Simulation summary

According to r²SCAN, ZnAu$_4$Ca$_2$Ge$_3$ [P-4m2, No. 115] has a wavelength (dip in reflectance) of 630 nm and a reflectance (dip in reflectance) of 51 %.
According to r2SCAN+rVV10, SnSr$_3$N [Pm-3m, No. 221] has a shear modulus of 29.9 GPa, a Young's modulus of 74.0 GPa, a Poisson ratio of 0.24, a density of 4.64 g/cm³, a hydrostatic bulk modulus of 47.1 GPa and a universal anisotropy index of 0.14.